chalcopyrite ZnGeAs2 in I-42d
functional: r2SCAN+rVV10
formation enthalpy: -0.21 eV atom⁻¹
experiment: formation enthalpy -73.2 kJ/mol